First-principles data

clean (-111)-oriented monoclinic HfO₂ surface, surface Hf atom (bonded to 6 O, and to Cl of the adsorbate; 1.4 Å below the adsorbate-free surface's top heavy atom; one of 4 alike) beside intact adsorbed HfCl4, coverage 0.76 per nm² by r2SCAN ΔSCF on r2SCAN+rVV10 geometries (remark: its lab check passed, but had no case like this; partly dissociated, with a bond stretched by over 18%; less sure for a transition metal in a compound) -> Hf 4f7/2 CLS relative to the substrate component 0.04 eV, Hf 4f7/2 initial-state shift vs. the substrate line 0.01 eV, final-state contribution to the Hf 4f7/2 core-level shift relative to the substrate peak 0.03 eV
amorphous SiO2 with 4.1 OH per nm², Hf atom (in a molecule with no bond to the surface; bonded to 3 N and 5 C) of intact adsorbed HfCp(NMe2)3, coverage 0.69 per nm² by r2SCAN ΔSCF on r2SCAN+rVV10 geometries (remark: not checked against measurements; one small patch, and a learned potential made the glass; the surface is metastable, as it has a lower form; at best metastable, as a reacted form is lower; less sure for a transition metal in a compound) -> ΔBE(Hf 4f7/2) relative to Hf bonded to 3 N and 5 C in HfCp(NMe2)3(g) 0.89 eV, initial-state part of the Hf 4f7/2 shift (relative to Hf bonded to 3 N and 5 C in gaseous HfCp(NMe2)3) 1.44 eV, final-state (screening) part of the Hf 4f7/2 shift (relative to Hf bonded to 3 N and 5 C in gaseous HfCp(NMe2)3) -0.55 eV